First-principles data

Within DFT (PBEsol), Mo₄CH₂ (Pbam, no. 55) is found to have a net moment of 0.00 μB/atom. Bi2SO5 (Pc) was studied in r2SCAN+rVV10, where its net moment equals 0.00 μB/atom. Within r2SCAN+rVV10, AlInCuTe₄ (P1, no. 1) is found to have a net moment of 0.00 μB/atom. Within r2SCAN+rVV10, Ta₂BiS₇ (P2₁/m, no. 11) is found to have a net moment of 0.00 μB/atom. RuFe₄Ti₅ (P4/m, no. 83) was studied in DFT (r2SCAN), where its net moment equals 0.00 μB/atom. Within DFT (r2SCAN), Ti₃YNa₄Se₈ (R-3m, no. 166) (remark: the magnetic order is undecided) is found to have a net moment of 0.19 μB/atom. Within r2SCAN+rVV10, SnPtS₂ (P1, no. 1) is found to have a net moment of 0.00 μB/atom. TiNbCrMnNi (Cm) was studied in DFT (r2SCAN), where its net moment equals 0.39 μB/atom. Within r2SCAN+rVV10, Hf₂Te₅ (R-3m, no. 166) is found to have a net moment of 0.00 μB/atom. NbZrSe (P4/nmm, no. 129) was studied in DFT (r2SCAN), where its net moment equals 0.00 μB/atom. RhGa₃O₆ (R3, no. 146) was studied in r2SCAN+rVV10, where its net moment equals 0.00 μB/atom. Ni₄ZnO₅ (C2/m, no. 12) was studied in r2SCAN+U, where its net moment equals 0.00 μB/atom. CuAg₂SO₃F₄ (P1, no. 1) was studied in DFT (r2SCAN) (remark: the magnetic order is undecided), where its net moment equals 0.09 μB/atom. Within DFT (r2SCAN), HfMnZn2 (Pmn21) is found to have a net moment of 0.71 μB/atom. TiGe₃N₅ (P6₃/mmc, no. 194) was studied in DFT (r2SCAN), where its net moment equals 0.00 μB/atom. Within DFT (r2SCAN), Nb₂TiC₃ (P-3m1, no. 164) is found to have a net moment of 0.00 μB/atom. Within DFT (r2SCAN), AlMnSi₂ (P4₂/mnm, no. 136) is found to have a net moment of 0.00 μB/atom. Within r2SCAN+rVV10, Ni₄MgS₅ (C222₁, no. 20) is found to have a net moment of 0.00 μB/atom. Within DFT (r2SCAN), Os₈TaTi (Pm, no. 6) is found to have a net moment of 0.00 μB/atom. TiCO₃ (P-1, no. 2) was studied in r2SCAN+U+rVV10, where its net moment equals 0.00 μB/atom. Within DFT (r2SCAN), MnYC₂ (Cmcm, no. 63) is found to have a net moment of 0.47 μB/atom. PdFe₂Sb₆ (P2₁, no. 4) was studied in r2SCAN+rVV10, where its net moment equals 0.00 μB/atom. Within DFT (r2SCAN), Nb3Cr3C (Fd-3m) is found to have a net moment of 0.00 μB/atom. Within r2SCAN+rVV10, SnAg₂Te₃ (C2/m, no. 12) is found to have a net moment of 0.00 μB/atom.